Computed values

r2SCAN with a full core hole predicts that an O atom (neighbours Zn at 1.83 Å (which has 3 O), Ga at 1.88 Å (4 O), In at 2.08 Å (4 O); 3.21 Å from the defect) at an O vacancy (charge +2; the missing O was bonded to 2 In and 1 Zn; nearest metals Zn at 2.4 Å, Zn at 2.8 Å, In at 2.9 Å, Ga at 3.9 Å and Zn at 4.0 Å) in amorphous InGaZnO4 of low density (4.75 g/cm³) (1 eV broadening, energy scale calibrated to ZnO's measured peak) (remark: such values missed their lab check; a learned potential made the glass; includes a lasting rearrangement of the glass) has a photon energy at which the O K-edge absorption cross section first reaches 0.25 Mb of 531.91 eV, an O K-edge XAS centroid (528–548 eV) of 538.82 eV, a location of the 1st of 4 maxima in the O K-edge absorption cross-section of 533.0 eV, an absorption peak position E_peak at the O K edge (peak 2 of 4) of 536.8 eV, a photon energy at the 3rd of 4 O K-edge absorption maxima of 542.5 eV and an O K-edge NEXAFS peak position (4th of 4) of 546.5 eV. r2SCAN meta-GGA gives an O atom (bonded to 1 In and 2 Zn at 1.91 to 2.03 Å) in amorphous InZnO_x (In/Zn = 1/1) (no defects, quench #2) (remark: such values missed their lab check; a learned potential made the glass) a ¹⁷O quadrupolar coupling constant C_Q of 4.43 MHz and an asymmetry parameter of the nuclear quadrupole interaction of 0.83. PBE0-D3(BJ)//ωB97X-D3(BJ) predicts that the gas-phase dissociative electron attachment e⁻ + SnMeI → SnMe + I⁻ (remark: not checked against measurements) has a thermochemical threshold at 0 K of -0.12 eV. RPBE//r2SCAN+rVV10 predicts that the reaction Al* + 3 F* + 2 Hdmae(g) → Al vacancy + AlF(dmae)2(g) + 2 HF(g) (dmae = 2-dimethylaminoethoxide) at a top Al atom (originally bonded to 3 O and 3 F) on fluorinated α-Al2O3 (0001) surface with an F coverage of 15.3 nm⁻² (1.37 nm² surface cell) (remark: r2SCAN+rVV10 missed its lab check on which materials etch) has an overall reaction energy, normalized per atom removed of 2.29 eV. RPBE//rev-vdW-DF2 predicts that the reaction SiCH3* → CH3* + Si* on Si-terminated PtSi(011) (axes b < a < c) (remark: not checked against measurements) has a reaction energy for separately adsorbed reactants and products of -0.40 eV. optB88-vdW//rev-vdW-DF2 gives C adatom on Ni/Si-terminated NiSi(111) (remark: the same calculation in rev-vdW-DF2 missed its lab check; the surface itself rearranges) a formation energy referenced to gas-phase CH4 and H2 of 1.96 eV. HSE06 on r2SCAN geometries gives the coherent twin boundary on (111) in SiC (F-43m) (a rotation twin, under 2% compressive biaxial strain in the plane) (remark: not checked against measurements) a fault energy per unit area of -16.8 mJ/m². harmonic transition-state theory on r2SCAN+rVV10//rev-vdW-DF2 predicts that the reaction CH2CH* → C2H2* + H* on Al-terminated Al3Ta(110) (remark: the same calculation in rev-vdW-DF2 missed its lab check on barriers) has a log10 of the rate constant of the forward reaction in s⁻¹ at 200 °C of 3.1, a log10 of the rate constant of the forward reaction in s⁻¹ at 300 °C of 4.7, a log10 of the rate constant of the forward reaction in s⁻¹ at 400 °C of 5.9 and a log10 k_b (s⁻¹ per site, unit coverages) at 300 °C of 9.6. PBEsol ΔSCF on r2SCAN+rVV10 geometries predicts that an N atom (bonded to C and N, and to 2 Mo of the surface) of intact adsorbed benzotriazole on uncovered (110) face of molybdenum (adsorption density 0.89 nm⁻²) (remark: not checked against measurements) has a core-level N 1s binding-energy shift (relative to N bonded to N and C in gaseous benzotriazole, after adding the adsorbate-free surface's work function) of -0.90 eV. HSE06 hybrid DFT predicts that amorphous Al-Sn-Zn oxide (Al:Sn:Zn = 1:2:4) (remark: a learned potential made the glass; not checked against measurements) has an Al contribution to the valence band maximum of 0 %, a Sn contribution to the valence band maximum of 1 %, a Zn contribution to the valence band maximum of 14 % and an O contribution to the valence band maximum of 85 %. r2SCAN meta-GGA predicts that [0001](10-10) slip in gallium mononitride (GaN) (P6_3mc) (slip between atomic layers separated by 1.84 Å) has a magnitude of the slip vector of 5.184 Å. ωB97M-V//ωB97X-D3(BJ) predicts that gaseous SiH3(OPh) (name: (phenoxy)silane) (remark: not checked against measurements) has a first vertical ionization energy of 8.59 eV and an adiabatic ionisation energy of 8.20 eV. ωB97M-V//ωB97X-D3(BJ) predicts that the gas-phase dissociative electron attachment e⁻ + SiMe(NC4H8) → SiMe⁻ + NC4H8 (ligand: pyrrolidino) (remark: not checked against measurements) has a thermochemical threshold at 0 K of 3.32 eV. harmonic transition-state theory on r2SCAN+rVV10//rev-vdW-DF2 gives SiH3SiH2SiH2(ads) → SiH2SiH2(ads) + SiH3(ads) on C54-phase TiSi2(111) with Si termination (remark: the same calculation in rev-vdW-DF2 missed its lab check on barriers) a log10 of the rate constant of the forward reaction in s⁻¹ at 200 °C of 7.9, a log10 of the rate constant of the forward reaction in s⁻¹ at 300 °C of 8.7, a log10 of the rate constant of the forward reaction in s⁻¹ at 400 °C of 9.2 and a log10 k_b (s⁻¹ per site, unit coverages) at 300 °C of 7.8. ωB97M-V//ωB97X-D3(BJ) gives the polar dissociation of an isolated GaH3(CO) molecule to GaH2(CO)⁺ and H⁻ by electron impact (remark: not checked against measurements) a thermochemical threshold at 0 K of 9.18 eV. G₀W₀@r2SCAN + r2SCAN relaxation energies predicts that W on Li's site in ferroelectric LiNbO3 (R3c) (remark: spin-orbit coupling matters here, and is left out; less sure for a partly filled d or f shell; a charge may not be stable; the host's gap is unsure; not converged with the cell's size; not checked against measurements) has a charge-state transition level (4+/3+) referenced to the VBM of 3.64 eV, a charge-state transition level (3+/2+) referenced to the VBM of 3.88 eV and a charge-state transition level (2+/1+) referenced to the VBM of 3.89 eV. r2SCAN+rVV10//rev-vdW-DF2 gives the reaction AlH3(N(CH3)3)* → AlH3* + N(CH3)3* on Al/Sc-terminated Al3Sc(111) precovered with 10.3 Sc per nm² (1.16 nm² cell) (remark: the same calculation in rev-vdW-DF2 missed its lab check on clean surfaces' barriers; may include the slab's own magnetism; the clean surface's value is doubtful; further bonds break past the saddle) an E_TS(covered) − E_TS(clean), both relative to the gas phase of -1.46 eV. transition-state theory with Eckart tunneling on r2SCAN-D4//ωB97X-D3(BJ) gives the gas-phase ligand exchange NbF5 + SiCl4 → NbClF4 + SiCl3F (remark: not checked against measurements) a log₁₀ of the rate coefficient in cm³ molecule⁻¹ s⁻¹ at 100 °C in the high-pressure limit of -23.2, a log₁₀ of the rate coefficient in cm³ molecule⁻¹ s⁻¹ at 200 °C in the high-pressure limit of -21.4, a log₁₀ of the rate coefficient in cm³ molecule⁻¹ s⁻¹ at 300 °C in the high-pressure limit of -20.1 and a log₁₀ of the rate coefficient in cm³ molecule⁻¹ s⁻¹ at 400 °C in the high-pressure limit of -19.2. DFT-LDA gives an antiparallel bilayer of boron phosphide on WS2 in AbA Ba stacking (atomic planes listed from the bottom, A/B/C for anions, layers strained to share one in-plane unit cell) (remark: not checked against measurements) an interlayer spacing d (between the facing atomic planes) of 3.401 Å, an electrostatic potential jump from the vacuum below to the vacuum above of 101.7 mV, a rigid-layer shear (C) mode frequency of 11.6 cm^-1 and a rigid-layer breathing mode frequency of 50.0 cm^-1. r2SCAN+rVV10 predicts that a surface Ge atom (bonded to H and 3 Si; 0.4 Å below the adsorbate-free surface's top heavy atom) beside reacted HCl (split into Cl (on Si) and H (on Ge)) on (100)-oriented Si0.5Ge0.5 with a bare surface (tilted dimers, p(2×2) superstructure) (adsorption density 0.82 nm⁻²) (remark: one random arrangement of the alloy; other products may be lower) has a bond distance R(Ge–H) of 1.53 Å, a shortest Ge–Si bond of 2.41 Å and a length of the longest germanium–silicon bond of 2.45 Å. r2SCAN+rVV10//rev-vdW-DF2 gives the reaction CH2CNCH2* → CH2N* + CH2C* on Al-terminated θ-CuAl2(001) (remark: not checked against measurements; the surface itself rearranges) a reaction energy for separately adsorbed reactants and products of -0.02 eV. r2SCAN meta-GGA gives Cu at the Σ3 (111)[1-10] symmetric tilt grain boundary (coherent twin) in fcc Rh (substituting for Rh, 3.2 solute atoms per nm²) a shortest Cu-Rh contact of 2.67 Å, a QTAIM (Bader) atomic charge of the Cu solute of 0.23 e and a Δδ_n (normal expansion, relative to clean GB) of -0.03 Å. r2SCAN+rVV10 gives a rearranged form of bare β-Ga2O3(010), after replacing 10.2 O per nm² by S (1.37 nm² surface cell) (remark: a rebuilt layer, which a real surface needn't reach) a highest occupied energy level in the top half of the slab with respect to vacuum of -6.74 eV and a lowest unoccupied state in the upper half of the slab, referenced to the vacuum level of -3.89 eV. rev-vdW-DF2 gives the band of the skeletal bend at C bonded to C and three F (mixed with the skeletal bend at Hf bonded to seven O; skeletal bend at C bonded to C and two O; the 4th highest in wavenumber of 4 such; one mode per cell) at the reacting site after the step OH* + CF3COOH → O2CCF3* + H2O on hydroxyl-terminated monoclinic HfO2(-111) with 2.3 terminal and 2.3 bridged OH per nm² (cell area 1.3 nm²) (remark: not checked against measurements; the product may have lower forms) a surface-normal component of the infrared intensity per cell of 0.0 km/mol.